| formula | space group | system | functional | remark | result |
|---|---|---|---|---|---|
| diamond cubic Si | Fd-3m | S on Si's site, charge +1, spin 1/2, about C3v symmetry, nucleus: Si with 4 Si at 2.35 to 2.37 Å, 3.76 Å from the atom with the most spin, mean of 6 alike | DFT-HSE06 | the isotropic part lacks core polarization | principal ²⁹Si hyperfine value (smallest in size) -8.71 MHz; principal ²⁹Si hyperfine value (middle in size) -9.36 MHz; principal ²⁹Si hyperfine value (largest in size) -10.8 MHz |
| CHCCHCO(a) → CHCCH(a) + CO(a) on the rhodium (111) surface | - | - | harmonic transition-state theory on optB88-vdW//rev-vdW-DF2 | the same calculation in rev-vdW-DF2 missed its lab check on barriers | log10 of the forward rate constant in s⁻¹ (200 °C) 6.7; log10 of the forward rate constant in s⁻¹ (300 °C) 8.0; log10 of the forward rate constant in s⁻¹ (400 °C) 8.9; log10 of the backward rate constant in s⁻¹ (300 °C, per site at unit coverages) 0.4; log10 of the reaction probability per collision from the gas (300 °C) 0.0 |
| Hf(OMe)4 adsorbed on bare Cu(111) | - | not dissociated, surface concentration 1.14E14 cm-2 | r2SCAN+rVV10 | - | shortest bond from adsorbate Hf to surface Cu 2.81 Å; shortest bond from adsorbate O to surface Cu 2.02 Å; largest change in Hf-O bond length on adsorption 0.142 Å; largest change in C-O bond length on adsorption 0.028 Å |
| aqueous cleavage of the Si-H bond of Si(SiH3)(NH2)(OH)-H (a cluster model of silicon with nitrogen) by HF | - | microsolvated by 3 extra waters, 1 mol/L etchant, associative route | LC-ωPBE-D3(BJ)/SMD//B3LYP-D4 | this method missed its lab check; probably overstates the barrier, as another protonated group would leave first | Gibbs energy barrier at 25 °C (largest rise from the reactants or any minimum reached first, even off the path) 96.3 kJ/mol; log10 of the Eyring rate per bond in s⁻¹ (25 °C, 1 mol/L of etchant) -4.1 |